| Crystal | Space group | Case | Functional | Remark | Result |
|---|---|---|---|---|---|
| Th$_{3}$Pd$_{20}$Ge$_{6}$ | Fm-3m | - | DFT (PBEsol) | - | incompressibility 171 GPa |
| Sr19In2Sn19O40 | C2 | - | HSE06+D3 | - | theoretical E$_{gap}$ with SO coupling 1.01 eV; energy relative to the most stable decomposition products 229 meV atom⁻¹ |
| Zr$_{2}$GeN | P6$_{3}$/mmc | - | DFT (r2SCAN) | - | V/N 16 Å3/atom |
| LuAl$_{3}$C$_{3}$ | R3m | - | DFT (r2SCAN) | - | mass density 5.71 g/cm3; energy relative to the most stable decomposition products 12 meV atom⁻¹; cohesive energy 5.88 eV per atom |
| Ac4TeSeS4 | P21/m | bromine-for-sulfur substitution (Br_S) | a hydrogen-like model (on r2SCAN+rVV10's band mass) | a hydrogen-like estimate | HSE06 energy separation between the deepest defect level and the nearest band edge 0.03 eV; HSE06 bromine donor ionization energy 0.03 eV |
| Ti$_{2}$TaN$_{3}$ | Immm | interstitial hydrogen atom | DFT (r2SCAN) | - | binding energy of an extra hydrogen atom to the host lattice -2.16 eV; change in cell volume induced by one extra hydrogen atom 2.6 Å^3; change in total cell magnetisation on addition of one hydrogen atom 0.00 Bohr magnetons |
| Sc$_{5}$Ir$_{4}$Ga | P4/m | - | DFT (r2SCAN) | - | theoretical band-gap energy 0.0 eV |
| Cs$_{2}$Rh$_{4}$SiAs$_{3}$ | Amm2 | - | DFT (r2SCAN) | - | incompressibility 52 GPa |
| zinc blende ZnO | - | ion: O, by: vacancy, directions: 1 | a learned potential (on structures that it relaxed and DFT didn't) | - | O vacancy migration barrier along the lowest-energy path (machine-learning potential) 1.47 eV |
| NbWTe4 | #8 | - | r2SCAN+rVV10 | - | formation enthalpy -0.3 eV per atom |
| BaRu$_{2}$B$_{2}$ | I4/mmm | - | DFT (r2SCAN) | - | shear modulus G 38 GPa; E-modulus 100 GPa |
| Li$_{2}$PbHgTe$_{4}$ | I-42m | - | r2SCAN+rVV10 | - | mass density 5.87 g/cm3; energy relative to the most stable decomposition products 127 meV atom⁻¹; cohesive energy 2.62 eV per atom |